[r2SCANh] Cu8MnAl15O32 (C2/m): E_f = -2.52 eV atom⁻¹
[r²SCAN] eta-MgZn2 (P6_3/mmc), (11-23) facet: surface formation energy = 1.03 J m-2
[HSEsol] In32Te31SeS16 (Cm): E_f = -0.47 eV atom⁻¹
[r2SCAN+rVV10] ditin trioxide (Sn2O3) (R-3): volume = 16.8 Å^3/atom
[r2SCAN+rVV10] Li2Ba4Cd3As6 (lithium barium cadmium arsenide) (Cmcm): crystal density = 5.60 g/cc, energy relative to competing phases = -18 meV atom⁻¹, cohesive energy = 3.33 eV atom⁻¹
[r²SCAN] Ta2VC2 (tantalum vanadium carbide) (R-3m), dilute B impurity: ΔH_sol(B on C site) = -0.78 eV, heat of solution of boron on the carbon sublattice at the solubility limit = 0.52 eV, change in supercell volume on replacing one carbon atom with boron = 1.3 Å^3
[r²SCAN] PrZnSbO (P4/nmm), (103) surface (remark: may be polar): surface formation energy = 0.75 J m-2
[HSE06] YGG (Y3Ga5O12) (Ia-3d): E_f = -2.68 eV atom⁻¹
[r²SCAN] intermetallic Ni3RhAl4 (P4/mmm): shear modulus = 98 GPa, Young modulus = 250 GPa
[r²SCAN] intermetallic YPdIn (P-62m), non-spin-polarized: E_f = -0.91 eV atom⁻¹
[the study of doping limits (r2SCAN+rVV10, against HSE06's band edges)] Sb4As2Se3 (C2/m): n-type dopability limit below the conduction-band minimum (CBM) = 0.15 eV, p-type pinning energy relative to the VBM = -0.05 eV
[the study of a defect (r2SCAN, along one configuration coordinate)] GaAl7N8 (Cm), Mg on Al's site: full width at half-maximum (FWHM) of the defect-related PL band at 300 K = 0.53 eV, defect electron-phonon coupling strength (Huang-Rhys S) = 8.2
[r²SCAN] Zr2BN (I4_1/amd): volume = 13.3 Å^3/atom
[r²SCAN] Ti3VC2 (titanium vanadium carbide) (Imma): bulk modulus B = 199 GPa
[HSE06] intermetallic Sr5Hg3 (I4/mcm): calculated VBM–CBM gap = 0.00 eV
[a hydrogen-like model (on r2SCAN+rVV10's band mass)] Ag3Sn2Ge3P6 (I-43m), Pd_Ag center (remark: a hydrogen-like estimate): depth ΔE of the deepest defect level from the closer of E_c and E_v = 0.02 eV, dopant acceptor ionisation energy from the valence-band edge = 0.02 eV
[r²SCAN] Ti2Ni3Zn (P63/mmc): E_f = -0.34 eV atom⁻¹
[the study of a defect (r2SCAN+rVV10, against HSE06's band edges, with one trapped carrier's self-interaction removed)] HgCd2S3 (Cc), Ag on Cd's site: E_f(defect) at E_F = (E_V + E_C)/2 for the most favorable chemical potentials = 0.70 eV
[r2SCAN+rVV10] Y3In5 (Cmcm): shear modulus = 29 GPa, Young modulus = 77 GPa
[the study of a defect (r2SCAN+rVV10, against HSE06's band edges)] SbS2 (C2/m), Ti_Sb center: E_f(defect) at E_F = (E_V + E_C)/2 for the most favorable chemical potentials = 1.66 eV
[r²SCAN] VMo2O6 (P42/mnm), neutral V vacancy, V-rich: formation energy = 4.94 eV
[r²SCAN] Sc2Hf3N4 (scandium hafnium nitride) (C2/m): crystal density = 9.80 g/cc, energy relative to competing phases = 71 meV atom⁻¹, cohesive energy = 6.97 eV atom⁻¹, N(E_F) = 0.31 per eV per atom
[HSE06, as a correction to r2SCAN+rVV10] alpha-trizinc divanadate, (130) facet (remark: about 0.3 eV less on a face of like energy): HSE06 ionization potential = 9.13 eV, HSE06 electron affinity = 4.81 eV
[r²SCAN] titanium(IV) oxide-II (Pbcn), (121) facet: surface formation energy = 1.17 J m-2; vs experiment: TiO2 (rutile, P42/mnm): mean surface energy 2.2 J/m² (surface enthalpy)
[r2SCAN+U+rVV10] Sr7Mn4O15 (strontium manganese oxide) (P2_1/c): degree of elongation of the equilibrium particle shape = 1.03, flatness of the equilibrium crystal habit = 1.2, surface area fraction of the dominant form on the equilibrium crystal shape = 20 %, area-averaged γ of the equilibrium crystal shape (ECS) = 1.36 J m-2, energy of formation of a 5 nm nanocrystal = -2.586 eV atom⁻¹, Wulff crystal sphericity = 0.94
[r²SCAN] Y4ThN4 (yttrium thorium nitride) (R-3m): crystal density = 6.83 g/cc, energy relative to competing phases = 85 meV atom⁻¹, cohesive energy = 6.28 eV atom⁻¹, N(E_F) = 0.31 per eV per atom
[r²SCAN] TiW3B4 (titanium tungsten boride) (Amm2): calculated VBM–CBM gap = 0.00 eV
[r²SCAN] intermetallic LiScNiSn (F-43m): net magnetization = 0.00 μ_B/atom
[r2SCAN+rVV10] InAl7N8 (indium aluminum nitride) (Cm), (010) facet: surface formation energy = 3.19 J m-2
[r2SCAN+U] GaTiF6 (gallium titanium fluoride) (P-1): volume = 12.5 Å^3/atom
[r2SCAN+rVV10] Hg8Cd3CrTe12 (mercury cadmium chromium telluride) (P1) (remark: the magnetic order is undecided): net magnetization = 0.17 μ_B/atom
[r2SCAN+rVV10] MgCd3Te4 (magnesium cadmium telluride) (P-43m): degree of elongation of the equilibrium particle shape = 1, flatness of the equilibrium crystal habit = 1, surface area fraction of the dominant form on the equilibrium crystal shape = 88.8 %, area-averaged γ of the equilibrium crystal shape (ECS) = 0.40 J m-2, energy of formation of a 5 nm nanocrystal = -0.534 eV atom⁻¹, Wulff crystal sphericity = 0.93